Calculated properties

* bilayer van der Waals heterostructure of SnS<sub>2</sub> on HfS<sub>2</sub> in the antiparallel AbC AcB configuration, stacking written from the bottom layer up, anion sites capitalized, lattice mismatch fully accommodated by strain: rev-vdW-DF2 (remark: not checked against measurements) electrostatic potential of the top vacuum region relative to the bottom one 5.8 mV, ω<sub>shear</sub> (rigid layers) 17.3 cm⁻¹, rigid-layer breathing mode frequency 33.1 cm⁻¹